DFT results

Calculations on the vacancy–vacancy complex (V_{B}–V_{N}) in c-BN (charge +2, spin 1, about C3v symmetry, nucleus: B with 4 N at 1.53 to 1.58 Å, 1.53 Å from the atom with the most spin, mean of 3 alike) with DD-PBE0 on HSE06 geometries (remark: the sign means little, as η is near 1) yield a quadrupole coupling eQVzz/h of ¹¹B of 0.29 MHz.